First-principles data

formula; symmetry; method; calculated energy gap including spin-orbit interaction [eV]
Bi2Sc3SbO12; P2/c; HSE06; 2.96